First-principles data

[PBE0-D3(BJ)] gas-phase reaction ZrCl3(NEtMe) → ZrCl2(NEtMe) + Cl: Zr-Cl bond distance to the departing ligand in the reactant complex = 2.357 Å, total Wiberg-Mayer bond order to the leaving ligand = 0.94, relaxed bond stiffness (inverse compliance) of the bond being cleaved = 216 N/m, q_Bader(LG), reactant (LG = leaving group) = -0.65 e, electronic dissociation energy with fragments kept at their geometries in the reactant = 517 kJ mol⁻¹